ordered Cd0.25Hg0.25Zn0.5S (space group R3m); PBEsol+U; volume: 22 Å³/atom